TiCoRhIr (Pmmm) | r²SCAN | atomic volume 13 Å3/atom
CaV₂O₄ (P2₁/c) | r2SCAN+U | linear pressure coefficient of Eg -9.9 meV/GPa | calculated band-gap deformation potential dE_g/d ln V 1.81 eV | calculated derivative of the smallest direct gap with respect to ln V 1.51 eV | d ln M/d ln V 0.26 | bulk modulus of elasticity 183 GPa
monoclinic lithium hexafluoroaluminate | r²SCAN | calculated band gap 9.0 eV
C₈H₄₀N₄O₁₆P₄ (P2₁/c) | r2SCAN+rVV10 | bulk modulus B0 22 GPa